1. strontium sodium sulfide SrNa$_2$S$_2$ (space group I4/mmm), constrained to the SrAg$_2$S$_2$ lattice: GGA-PBEsol modulus of rigidity (Hill average) 14.28 GPa, Young's modulus E in the Hill approximation 39.67 GPa, C$_{11}$ 106.1 GPa, C$_{12}$ 26.82 GPa, C$_{13}$ 37.45 GPa